Calculated properties

compound	system	method	remark	mean high-frequency relative permittivity
monoclinic P21/c Hf0.5Zr0.5O2 with 18.8% cation-site Tm doping and 4.69% of O sites vacant for charge compensation	relaxed lattice parameters and positions (zero stress), one Hf13Zr13Tm6O61 SQS, no configurational averaging	PBEsol	not checked against measurements	4.88
aluminum–silicon co-doped tetragonal ZrO2 (P42/nmc), on 12.5% and 6.25% of cation sites respectively, with 3.12% of O sites vacant as compensation	relaxed lattice parameters and positions (zero stress), one Zr26Al4Si2O62 SQS, no configurational averaging	HSE06	not checked against measurements	4.41
lanthanum–germanium co-doped tetragonal Hf0.5Zr0.5O2 (P42/nmc), on 12.5% and 6.25% of cation sites respectively, with 3.12% of O sites vacant as compensation	relaxed lattice parameters and positions (zero stress), one Hf13Zr13La4Ge2O62 SQS, no configurational averaging	LDA	not checked against measurements; the tetragonal cell is distorted, and is tetragonal only on average	5.22
monoclinic Hf0.5Zr0.5O2 of space group P21/c doped with Y (6.25% of cation sites) and Gd (6.25% of cation sites), compensated by vacancies on 3.12% of O sites	relaxed lattice parameters and positions (zero stress), one Hf14Zr14Y2Gd2O62 SQS, no configurational averaging	r2SCAN+rVV10	not checked against measurements	4.60
gadolinium–silicon co-doped tetragonal ZrO2 (P42/nmc), on 12.5% and 6.25% of cation sites respectively, with 3.12% of O sites vacant as compensation	relaxed lattice parameters and positions (zero stress), one Zr26Gd4Si2O62 SQS, no configurational averaging	PBEsol	not checked against measurements; the tetragonal cell is distorted, and is tetragonal only on average	5.28
ZrO2, tetragonal, S.G. P42/nmc, 37.5% of cation sites occupied by Ti	relaxed lattice parameters and positions (zero stress), one Zr20Ti12O64 SQS, no configurational averaging	PBEsol	not checked against measurements; the tetragonal cell is distorted, and is tetragonal only on average	6.11
tetragonal ZrO2:Gd,Ta (P42/nmc, 6.25% Gd and 6.25% Ta relative to all cations)	relaxed lattice parameters and positions (zero stress), one Zr28Gd2Ta2O64 SQS, no configurational averaging	PBEsol	not checked against measurements	5.55
Y,W-codoped polar orthorhombic ZrO2 (Pca2₁) with 12.5% Y and 6.25% W on the cation sites	relaxed lattice parameters and positions (zero stress), one Zr26Y4W2O64 SQS, no configurational averaging	r2SCAN+rVV10	not checked against measurements	5.03
tetragonal P42/nmc phase of HfO2 with 75% Zr on cation sites, the dopants filling neighbouring cation planes one after another, planes normal to the polar phase's b axis	Zr24Hf8O64 cell at its equilibrium lattice parameters	PBEsol	not checked against measurements	5.49
polar o-phase of Hf0.75Zr0.25O2 (Pca2₁)	relaxed lattice parameters and positions (zero stress), one Hf24Zr8O64 SQS, no configurational averaging	r²SCAN	not checked against measurements	4.79
calcium-doped tetragonal HfO2 (space group P42/nmc) with Ca on 6.25% of its cation sites and compensating vacancies on 3.12% of its O sites	film constrained in plane to the (111) net of the polar phase, biaxially strained by -2%, own lowest-energy orientation, alloy modeled by one Hf30Ca2O62 SQS	PBEsol	not checked against measurements; the tetragonal cell is distorted, and is tetragonal only on average	5.00
monoclinic P21/c ZrO2 with 6.25% cation-site Pr doping and 1.56% of O sites vacant for charge compensation	relaxed lattice parameters and positions (zero stress), one Zr30Pr2O63 SQS, no configurational averaging	r²SCAN	not checked against measurements	4.81
monoclinic HfO2 of space group P21/c doped with Y (6.25% of cation sites) and Gd (6.25% of cation sites), compensated by vacancies on 3.12% of O sites	relaxed lattice parameters and positions (zero stress), one Hf28Y2Gd2O62 SQS, no configurational averaging	LDA	not checked against measurements	4.85
HfO2, tetragonal, S.G. P42/nmc, 37.5% of cation sites occupied by Sn	relaxed lattice parameters and positions (zero stress), one Hf20Sn12O64 SQS, no configurational averaging	r²SCAN	not checked against measurements; the tetragonal cell is distorted, and is tetragonal only on average	4.58
monoclinic (P21/c) HfO2 with Al on 3.12% of the cation sites and Nb on 3.12% of the cation sites	stress-free, one quasi-random Hf30AlNbO64 cell	PBEsol	not checked against measurements	4.99
polar orthorhombic (Pca21) HfO2 with In on 6.25% of the cation sites and compensating vacancies on 1.56% of the O sites	stress-free, one quasi-random Hf30In2O63 cell	LDA	not checked against measurements	5.12